Calculations on interstitial H in amorphous Al-Sn-Zn oxide (Al:Sn:Zn = 1:2:4) with HISS (remark: a learned potential made the glass; not checked against measurements; in r2SCAN it would probably ionise first at some sites) yield a standard deviation over sites of the lowest single-hop barrier (charge -1, H moves among the metals) of 0.52 eV.